| Crystal | Symmetry | Case | experiment | Functional | Remark | Result |
|---|---|---|---|---|---|---|
| beta-BaZn2As2 | I4/mmm | - | - | AM05 | doubtful | density of states within about 0.2 eV of the Fermi level 0.048 states/eV per atom |
| monoclinic Mo1 P4 | C2/c | - | - | PBEsol | - | shortest distance between two atoms 2.199 Å |
| cubic Pt1 S1 Si1 (001) | P2₁3 | 11.7 Å thick layer | - | PBE | - | mean distance to the nearest neighbour 2.268 Å; distance between the film's outermost nuclei 10.13 Å; shortest distance between two atoms 2.221 Å |
| trigonal Mg1 O6 Zn5 (101̄0) | P31m | 14.6 Å thick layer | - | PBEsol | - | ionization potential 6.27 eV |
| monoclinic Al2 Li1 Na1 O4 (010) | C2/m | 7.1 Å thick layer | - | r2SCAN | - | ionization potential 5.52 eV |
| cubic W2 Zr1 | Fd3̄m | point defect V_Zr (q = 0), 24-atom host supercell | - | PBEsol | - | mean outward shift of the defect site's first shell of neighbours -0.009 Å; largest shift of a host atom 0.023 Å |
| orthorhombic Bi1 Cl2 Cu1 S1 | Cmcm | point defect Biᵢ (q = 0), vs. pure elements, 30 atoms/cell | - | LDA | - | defect formation energy 3.86 eV |
| trigonal Ag1 Ga1 O2 | P3m1 | - | - | PBE | - | lowest optical phonon at the zone centre (negative if imaginary) 27.18 cm⁻¹ |
| trigonal O1 Zn1 | P3m1 | point defect V_O (q = 0), 36-atom host supercell | - | LDA | - | mean outward shift of the defect site's first shell of neighbours -0.221 Å; largest shift of a host atom 0.255 Å |
| rhombohedral In1 O4 Sc1 Zn1 | R3m | - | - | MACE-MPA-0 (machine-learned potential) | without LO-TO splitting | top optical phonon 561 cm⁻¹ |
| orthorhombic Al2 As3 Ga1 (100) | Imm2 | 12.1 Å thick layer | - | PBEsol | - | computed smallest direct gap 1.207 eV |
| rhombohedral Al1 Cu1 Hf2 O6 | R3 | - | - | HSE06 | - | computed band gap 3.59 eV |
| rhombohedral Ca1 Sb2 Zr1 (112̄0) | R3̄m | 8.4 Å thick layer | - | PBE+rVV10L | doubtful: it includes the strain energy of another functional's geometry | surface energy 0.94 J/m² |
| thortveitite-type In₂Si₂O₇ | - | - | - | HSE06@PBE | - | computed smallest direct gap 4.696 eV |
| cubic perovskite CsCdF3 | Pm-3m | neutral Cs vacancy, 40-atom cell, from the pure elements | - | PBEsol | doubtful: it includes the strain energy of another functional's geometry | defect formation energy 6.08 eV |
| ilmenite NaBiO3 | R-3 | Cd substituting for Na, 1 in 6 | - | r2SCAN | - | lattice constant a 5.649 Å; change in volume per atom 0.605 % |
| NaBiS2 | Fdd2 | (010) surface, 8.7 Å film | - | PBEsol | - | electron affinity 3.94 eV |
| GeBiSbTe4 | - | neutral Sb vacancy in a sheet, 28-atom cell, from the pure elements | - | BLYP | doubtful: it includes the strain energy of another functional's geometry | defect formation energy 0.68 eV |
| monoclinic Bi5 Sb1 Te9 | Cm | point defect Bi_Te (q = 0) (site 3 of 6), 30-atom host supercell | - | PBE+D3(BJ) | - | computed gap between filled and empty levels 0.000 eV |
| trigonal Ga1 In2 N6 Sc3 | P3m1 | - | - | PBEsol | doubtful | lattice constant c 15.80 Å |
| orthorhombic Cl3 Cs1 Sr1 | Cmcm | - | - | PBE | - | volume 35.6 Å³ per atom |
| cubic C6 Cd1 Cs2 Fe1 N6 | Fm3̄m | point defect V_N (q = 0), 32-atom host supercell | - | RPBE | - | computed widest gap near the Fermi level 1.817 eV; computed gap between filled and empty levels 0.000 eV |
| orthorhombic ordered GaP₀.₄As₀.₆ | Imm2 | - | - | PBEsol | - | energy of formation -0.35 eV per atom |
| BaHCl | P4/nmm | - | a = 4.408, c = 7.202 Å (PbFCl type), density = 4.08 g/cm³ (PbClF type, 298 K) | PBE | - | lattice constant a 4.426 Å; lattice constant c 7.297 Å; density 4.037 g/cm³; mean distance to the nearest neighbour 2.874 Å; mean distance from H to its 4 nearest neighbours 2.679 Å |